defective monoclinic ZrO2 (P21/c) containing non-charge-compensated O vacancies, 3.12% of O sites, in-plane lattice fixed to that of the (111)-oriented polar phase under 0% biaxial strain, own lowest-energy orientation, Zr32O62 supercell; r2SCAN+rVV10 (remark: not checked against measurements; the monoclinic phase is strongly distorted); calculated band gap (counting any defect levels) 1.23 eV
B-substituted wurtzite GaN (16.7% cation-site substitution), (0001) layer biaxially strained by -2%, one Ga40B8N48 quasirandom cell, no configurational averaging; r2SCAN+rVV10 (remark: not checked against measurements); electromechanical coupling kt² 0.0 %
alpha-Al2O3, C(Al)-Vac(Al), charge +3, spin 5/2, about C1 symmetry, nucleus: O with 4 Al at 1.86 to 2.08 Å, 2.43 Å from the atom with the most spin; HSE06 hybrid DFT; isotropic ¹⁷O hyperfine coupling a -4.99 MHz; axial ¹⁷O hyperfine coupling b (A∥ = a + 2b) -5.80 MHz; quadrupole coupling eQVzz/h of ¹⁷O -1.33 MHz; field-gradient asymmetry η 0.66; net spin on the atom (in its Voronoi cell) 0.169 electrons; net s spin on the atom (in its PAW sphere) 0.004 electrons
a-Ta2O5 slab with 4.7 surface OH per nm², HfCl4 adsorbed on a full inhibitor layer of (dimethylamino)trimethylsilane (bound by SiMe3(NMe2) + H* → SiC3H9* + C2H7N; 3.9 per nm²), lateral cell area: 1.27 nm²; optB88-vdW//r2SCAN+rVV10 (remark: not checked against measurements; one patch of a glass that a learned potential made; the slab has a lower form); molecular adsorption energy (negative if bound) -0.60 eV
otherwise H-terminated Si(001)-(2×1), reaction Cl* + H* → HCl(g) (recombinative desorption) with one atom from each of two neighbouring top atoms that aren't dimerised (GeH-Cl and GeH-H), 2.36 nm² slab cell; rev-vdW-DF2//r2SCAN+rVV10 (remark: not checked against measurements; the surface rearranged as it relaxed); reaction energy (to the separated products) 0.41 eV; reaction energy (to the adsorbed products, before desorption) 0.29 eV; desorption energy of the gaseous product 0.12 eV
the reaction CH2CHCHO* → CHCHCHO* + H* on Cu(111); RPBE//rev-vdW-DF2 (remark: not checked against measurements); reaction energy (each species adsorbed separately) 0.39 eV
amorphous 2:1:2 indium-gallium-zinc oxide, In atom (bonded to 6 O; to 5 O without the defect; 3.17 Å from the defect) at interstitial H (charge -1; as H on metal; nearest metals Ga at 1.7 Å, In at 1.9 Å, In at 3.0 Å, Ga at 3.0 Å and In at 3.2 Å); r2SCAN meta-GGA (remark: not checked against measurements; a learned potential made the glass; usually not the lowest form at this charge; without the cell's charged background, about 0.2 eV higher per unit of positive charge; with the core hole its sign may differ); initial-state In 1s binding-energy shift (relative to its element's mean in the defect-free film) 0.24 eV; initial-state In 1s binding-energy shift (relative to the same atom without the defect) -0.05 eV
bare ruthenium(0001), reaction Ru(EtCp)2 → C14H17Ru* + H* (by C-H scission; Ru(EtCp)2 = bis(ethylcyclopentadienyl)ruthenium) at a full inhibitor layer of trimethylamine (bound by NMe3 → C3H8N* + ½ H2; 3.2 per nm²), less one molecule per cell,, lateral cell area: 1.57 nm²; rev-vdW-DF2//r2SCAN+rVV10 (remark: not checked against measurements); transition-state energy (relative to the separated reactants) -0.28 eV; activation barrier (from the adsorbed state) 0.54 eV; shift of the transition-state energy by the inhibitor (inhibited less uninhibited surface, each at its best site) 1.56 eV; reaction energy (from the separated reactants to the adsorbed products) -0.84 eV